Simulation summary

Nd2MgNi2 (P4/mbm), (201) surface, slab: large / DFT-r2SCAN / COOH adsorption energy using the regularized-restored SCAN (r²SCAN) functional -2.73 eV / HCOO adsorption energy using the regularized-restored SCAN (r²SCAN) functional -3.71 eV / adsorption energy of COOH relative to that of HCOO at the r²SCAN level 0.982 eV